Computed values

According to DFT (r2SCAN), titanium molybdenum nitride (Ti5MoN6) (P-3m1) has a volume of 10 Å3/atom.

According to optB88-vdW, InBNAs (Amm2) has a directionally averaged hole effective mass (harmonic mean) of 0.194 m₀.

At the rVV10 level, CuAlTe2 (Pm) (at 0.5 GPa) shows a frequency of the lowest Γ-point optical mode (negative values denote imaginary frequencies) of 29.12 1/cm.

At the hybrid DFT (HSE06) level, Mg4Pt2InAl (P-6m2) shows a ΔEf of -0.7 eV atom⁻¹.

At the r2SCAN+rVV10 level, InB3P3As (P3m1) shows a theoretical E_gap of 0.0 eV.

At the DFT (LDA) level, magnesium lanthanum copper phosphide (MgLaCuP2) (P3m1) shows a θD from the mean sound velocity of 380.4 K.

At the hybrid DFT (HSE06) level, ordered BaZr0.5Hf0.5O3 (P4/mmm) shows a volume of 15 Å3/atom.

At the HISS level, iron titanium silicide (Fe4TiSi3) (P4/mmm) shows a C33 of 601.8 GPa, a C44 of 187.4 GPa, a Voigt-Reuss-Hill Poisson ratio ν_VRH of 0.223, a polycrystalline P-wave velocity of 8.947 km/s, a vt (polycrystal) of 5.345 km/s and a θD from the mean sound velocity of 808.7 K.

At the DFT (r2SCAN) level, Pb2ZnSSe2 (Imm2) shows a volume of 25 Å3/atom.

According to PET-OMat-S (machine-learned potential), intermetallic Ta7Mo (P4/mmm) has a ΔEf of 0.0 eV atom⁻¹.

According to DFT (r2SCAN), BAl3Sb4 (R3m) has an average DOS within approximately ±0.2 eV of the Fermi level of 0.031 states/eV per atom.

At the HSE12s level, PtSeS (P2/m) shows a theoretical smallest valence-to-conduction band gap at the same k-point of 1.362 eV.

According to HSE06+D3(BJ), ordered Hf0.5Zr0.5Se1.5Te0.5 (P3m1) (-1.5% axial strain in the [1-100] direction) has an average DOS within approximately ±0.2 eV of the Fermi level of 0.130 states/eV per atom, a strain energy of 1.897 meV per atom and a uniaxial tensile stress (negative in compression) of -1.675 GPa.

At the RPA@r2SCAN level, Sr2ZnO2Br2 (C2/m) shows a ΔEf of -2.5 eV atom⁻¹.

According to DFT (r2SCAN), Ca2Cd3Se4Te (Cm) has a volume of 25 Å3/atom.

According to DFT (r2SCAN), intermetallic ScCu4Sn (F-43m) has a ΔEf of -0.2 eV atom⁻¹.

At the vdW-DF3-opt1 level, Y6C3Se2S (C2/m) shows a volume of 19 Å3/atom.

According to MS-B86bl, cesium magnesium lead selenide (Cs2MgPbSe4) (I-42m) (remark: doubtful) has a me* of 1.73 m₀.

At the rMS-RPBEl level, intermetallic Sc2TiPd3 (Cmmm) shows an average DOS within approximately ±0.2 eV of the Fermi level of 0.694 states/eV per atom.

At the rSCAN level, Sc3As2S (Immm) ((100) in-plane biaxial strain of -3%) shows a theoretical E_gap of 0.0 eV.

At the MS-PBEl level, intermetallic Cr3Cu2 (I4/mmm) (4 GPa) (remark: doubtful) shows a theoretical E_gap of 0.0 eV.

According to DFT (r2SCAN), yttrium indium aluminum nitride (Y2In2AlN5) (R-3m) has an a-axis length of 3.310 Å, a lattice constant c of 39.66 Å, a density of 6.677 g/cm3, a mean nearest-neighbour distance of 2.304 Å, a shortest Al–X distance (X in the first shell) of 2.211 Å and a longest Al bond length in the first coordination shell of 2.211 Å.

According to hybrid DFT (HSE06), strontium plumbate (SrPbO3) (C2/m) has a mean bond length at the Pb site for 6-fold coordination of 2.206 Å.

At the DFT-PBEsol level, RuCo2Ag (P3m1) (at 6 GPa) shows an average DOS within approximately ±0.2 eV of the Fermi level of 0.887 states/eV per atom, a mean magnitude of the group velocity on the Fermi surface of 3.307 10⁵ m/s, a degree of spin polarisation around EF of -3.81 % and a largest atomic spin magnetic moment of 1.696 μ_B.

According to DFT (LDA), PtNO2F6 (Cmmm) (6 GPa) has an average DOS within approximately ±0.2 eV of the Fermi level of 0.705 states/eV per atom, a degree of spin polarisation around EF of -42.19 % and a largest atomic spin magnetic moment of 0.390 μ_B.

At the DFT (r2SCAN) level, InRh2NiC (P4/mmm) (on the lattice of MgRh2NiC) shows a net spin moment of 0.0 μB per atom.

According to SG4, Sr2SeTe (P4/mmm) has a volume of 33 Å3/atom.

At the DFT (r2SCAN) level, molybdenum monocarbide (MoC) (Cmcm) (12 GPa) shows a theoretical E_gap of 0.0 eV. Measurements on MoC (phase not stated) at ambient pressure find a band gap of 0 eV (a metal, no gap).

According to SCAN, intermetallic LaYRuPd (F-43m) has an average DOS within approximately ±0.2 eV of the Fermi level of 0.523 states/eV per atom and a mean magnitude of the group velocity on the Fermi surface of 4.151 10⁵ m/s.

According to TM, Ga2AlP2Sb (I-4m2) has a directionally averaged hole effective mass (harmonic mean) of 0.204 m₀.

According to DFT-PBEsol, potassium sodium copper oxide (KNa2CuO2) (I4/mmm) has a density of 3.084 g/cm3, a mean nearest-neighbour distance of 2.135 Å, an a-axis length of 4.642 Å, a lattice constant c of 9.026 Å and a mean bond length between the K site and its 22 nearest neighbours of 3.380 Å.

According to r2SCAN+SOC, ordered Sr1.5Ca0.5Pt3Cu (R3m) has an average DOS within approximately ±0.4 eV of the Fermi level of 0.453 states/eV per atom.